Q: What does SCAN give for TiRhCu₂ [I4/mmm]?
A: The electronic density of states near the Fermi level (within about 0.2 eV) is 0.396 states/eV per atom and the average Fermi velocity is 4.139 10⁵ m/s.

Task: estimate the vdW-DF result for TaAgCu₂ [I4/mmm] (at the lattice parameters of TaRuCu₂).
Answer: electronic density of states near the Fermi level (within about 0.2 eV) 1.025 states/eV per atom and average Fermi velocity 2.815 10⁵ m/s